{"formula": "ordered Sn0.5Ge0.5Se2", "sg": "P2/m, no. 10", "case": "2D form, 2 layers", "xc": "PBE+D3(BJ)", "cleaving energy [J/m²]": 0.39}
{"formula": "L10 CuNi(110) surface", "case": "15.7 Å film", "xc": "GGA-PBEsol", "remark": "doubtful", "electronic DOS in a window of about ±0.2 eV centered on the Fermi energy [states/eV per atom]": 1.281}
{"formula": "C1 Hf1 N2 Zr2(010) surface", "sg": "Imm2, no. 44", "case": "9.1 Å film", "xc": "GGA-PBE", "remark": "doubtful: it includes the strain energy of another functional's geometry", "surface energy per unit area [J/m²]": 1.43}
{"formula": "GaSe", "case": "sheet", "xc": "HSE06", "VBM depth below vacuum [eV]": 5.96}